SiF2 adsorbed on Si-terminated ZrSi2(021) (axes c < a < b)
functional: detailed balance with unit sticking on rev-vdW-DF2
remark: this method missed its lab check on binding energies
base-10 logarithm of the desorption rate constant in s⁻¹ at 200 °C: -4.5
base-10 logarithm of the desorption rate constant in s⁻¹ at 300 °C: -0.8
base-10 logarithm of the desorption rate constant in s⁻¹ at 400 °C: 1.7

Al(CH3CH(CH2)CH3)Cl2 adsorbed on Al/Cu-terminated η2-CuAl(001) (axes b < c < a)
functional: detailed balance with unit sticking on optB88-vdW//rev-vdW-DF2
remark: the same calculation in rev-vdW-DF2 missed its lab check on binding energies
base-10 logarithm of the desorption rate constant in s⁻¹ at 200 °C: -6.1
base-10 logarithm of the desorption rate constant in s⁻¹ at 300 °C: -1.9
base-10 logarithm of the desorption rate constant in s⁻¹ at 400 °C: 1.0

CO2 adsorbed on Al-terminated D023-ZrAl3(110)
functional: detailed balance with unit sticking on r²SCAN+rVV10//rev-vdW-DF2
remark: the same calculation in rev-vdW-DF2 missed its lab check on binding energies
base-10 logarithm of the desorption rate constant in s⁻¹ at 200 °C: 5.3
base-10 logarithm of the desorption rate constant in s⁻¹ at 300 °C: 7.2
base-10 logarithm of the desorption rate constant in s⁻¹ at 400 °C: 8.5

cyclo-CH₂CH₂CH₂CHCH adsorption structure on RuAl(110) with Al/Ru surface termination
functional: detailed balance with unit sticking on r²SCAN+rVV10//rev-vdW-DF2
remark: the same calculation in rev-vdW-DF2 missed its lab check on binding energies; the slab's lower magnetic state isn't used
base-10 logarithm of the desorption rate constant in s⁻¹ at 200 °C: 1.0
base-10 logarithm of the desorption rate constant in s⁻¹ at 300 °C: 3.9
base-10 logarithm of the desorption rate constant in s⁻¹ at 400 °C: 5.8

Al(iPr-amd)(CH3)2 adsorbed on Al/Cu-terminated θ-CuAl2(101), iPr-amd: N,N'-diisopropylacetamidinate
functional: detailed balance with unit sticking on r²SCAN+rVV10//rev-vdW-DF2
remark: the same calculation in rev-vdW-DF2 missed its lab check on binding energies
base-10 logarithm of the desorption rate constant in s⁻¹ at 200 °C: 8.7
base-10 logarithm of the desorption rate constant in s⁻¹ at 300 °C: 10.6
base-10 logarithm of the desorption rate constant in s⁻¹ at 400 °C: 12.0

Al(Me-amd)I2 adsorbed on Al/Sc-terminated Al3Sc(111), Me-amd: N,N'-dimethylacetamidinate
functional: detailed balance with unit sticking on rev-vdW-DF2
remark: this method missed its lab check on binding energies; an adsorbate has partly split; some starts fell apart, so it may be short-lived
base-10 logarithm of the desorption rate constant in s⁻¹ at 200 °C: -2.2
base-10 logarithm of the desorption rate constant in s⁻¹ at 300 °C: 1.5

surface-bound Zn(C₂H₅)(acac) on Pt(111), acac: acetylacetonate
functional: detailed balance with unit sticking on optB88-vdW//rev-vdW-DF2
remark: the same calculation in rev-vdW-DF2 missed its lab check on binding energies; a bond is so stretched that an adsorbate may be little more than its pieces; a pose with a barely broken bond is lower; some starts fell apart, so it may be short-lived
base-10 logarithm of the desorption rate constant in s⁻¹ at 200 °C: -5.9
base-10 logarithm of the desorption rate constant in s⁻¹ at 300 °C: -1.4
base-10 logarithm of the desorption rate constant in s⁻¹ at 400 °C: 1.8

Rh(CH₂CHCH₂)₃ on the (100) surface of rhodium
functional: detailed balance with unit sticking on RPBE//rev-vdW-DF2
remark: the same calculation in rev-vdW-DF2 missed its lab check on binding energies; a bond is so stretched that an adsorbate may be little more than its pieces
base-10 logarithm of the desorption rate constant in s⁻¹ at 200 °C: 1.2
base-10 logarithm of the desorption rate constant in s⁻¹ at 300 °C: 4.1
base-10 logarithm of the desorption rate constant in s⁻¹ at 400 °C: 6.2

adsorbed AlHF₂ on Al-terminated Ni₂Al₃(10-11)
functional: detailed balance with unit sticking on r²SCAN+rVV10//rev-vdW-DF2
remark: the same calculation in rev-vdW-DF2 missed its lab check on binding energies
base-10 logarithm of the desorption rate constant in s⁻¹ at 200 °C: -9.7
base-10 logarithm of the desorption rate constant in s⁻¹ at 300 °C: -5.0
base-10 logarithm of the desorption rate constant in s⁻¹ at 400 °C: -1.8

Ni(tmeda)Cl2 adsorbed on Al-terminated NiAl(100), tmeda: tetramethylethylenediamine
functional: detailed balance with unit sticking on rev-vdW-DF2
remark: this method missed its lab check on binding energies; some starts fell apart, so it may be short-lived
base-10 logarithm of the desorption rate constant in s⁻¹ at 200 °C: -37.2
base-10 logarithm of the desorption rate constant in s⁻¹ at 300 °C: -27.6
base-10 logarithm of the desorption rate constant in s⁻¹ at 400 °C: -21.0